ordered Ta₁.₅Nb₀.₅Se in P4mm, no. 99 by vdW-DF-cx → net moment 0.00 μB/atom